CsK(ClO4)2 (R-3m) by r²SCAN -> main component Vzz of the EFG tensor at Cs 3.06 ×10²¹ V/m², EFG asymmetry parameter η at the Cs site 0.00, magnitude of the Cs quadrupole coupling constant 0.254 MHz, highest nuclear quadrupole resonance frequency of cesium 0.054 MHz, main component Vzz of the EFG tensor at K -1.64 ×10²¹ V/m², EFG asymmetry parameter η at the K site 0.00
half-Heusler NdPdBi by r2SCAN+rVV10 -> average Bader volume of Nd 20.9 Å^3, average Bader volume of Pd 23.3 Å^3, average Bader volume of Bi 33.9 Å^3
CsH2F (Pmmn) by r2SCAN+rVV10 -> magnitude of the H quadrupole coupling constant 0.222 MHz, highest nuclear quadrupole resonance frequency of hydrogen 0.167 MHz, main component Vzz of the EFG tensor at F 0.92 ×10²¹ V/m², EFG asymmetry parameter η at the F site 0.04
NbAuZnGa (Pmmm) by r²SCAN -> n(Nb 4d) per atom summed over filled states 4.7, EF-referenced center of mass of the occupied Nb 4d partial DOS -2.08 eV, n(Au 5d) per atom summed over filled states 9.6, EF-referenced center of mass of the occupied Au 5d partial DOS -5.06 eV, n(Zn 3d) per atom summed over filled states 9.9, EF-referenced center of mass of the occupied Zn 3d partial DOS -7.42 eV
Sr3LaCo2Ta2O12 (Pm) by r2SCAN+U -> net spin moment 0.00 Bohr magnetons per atom
K2NpBr6 (P-31m) by r2SCAN+rVV10 -> net spin moment 0.33 Bohr magnetons per atom
La6Si2Te3Se (C2/m) by r2SCAN+rVV10 -> interband contribution to ε2 at 3 eV 7.5, interband contribution to ε2 at 5 eV 8.8
YAgO2 (P63/mmc) by r2SCAN shifted to the HSE06 gap -> refractive index n (λ → ∞) 2.06, optical dielectric constant 4.23, real refractive index (589 nm) 2.12, Δn(λ → ∞) 0.068, refractive-index anisotropy at 589 nm 0.088, Abbe number 22
C2H4N6O2 (C2/c) by r2SCAN+rVV10 shifted to the HSE06 gap -> refractive index n for 589 nm light polarised at 27° to the c axis 1.81, refractive index for 589 nm light polarised parallel to the b-axis 1.99, refractive index for 589 nm light polarised at an angle of 37° to the a-axis 2.24
Rb2WBr2F4 (I4/mmm) by r2SCAN+U+rVV10 -> basal-plane hole effective mass 18 mₑ, hole effective mass along [001] 6.5 mₑ
AuSb2Te (R-3m) by r2SCAN+rVV10 -> calculated E_gap with SO coupling 0.00 eV
BaSrCa2In2 (P-3m1) by r²SCAN -> elastic constant C11 51.0 GPa, elastic constant C12 20.5 GPa, elastic constant C13 11.3 GPa, elastic constant C33 18.1 GPa, elastic constant C44 11.9 GPa, elastic constant C14 -0.6 GPa